Simulation summary

compound	space group	functional	shortest H–C bond length [Å]	shortest N–C bond length [Å]	dNN(C–C) [Å]	shortest N–Cu bond length [Å]	shortest Cu–Cl bond length [Å]
C32H28Cl2CuN4	P-1	r²SCAN+rVV10	1.08	1.32	1.38	1.95	2.30